Simulation summary

Si(110), with one H on each top Si atom, after replacing 4.8 H per nm² by F (1.25 nm² cell) was studied in rev-vdW-DF2//r2SCAN+rVV10 (remark: r2SCAN+rVV10 missed its lab check on level shifts), where its vacuum level offset between the modified and unmodified surfaces (modified minus unmodified), referenced to the bulk-like region of the slab equals 0.83 eV.